compound & system & theory & migration energy barrier [eV] \\
\hline
6H-ZnS & Zn diffusion via vacancies, ion charge: 2, path: the easiest & HSE06 on a learned potential's paths & 1.19 \\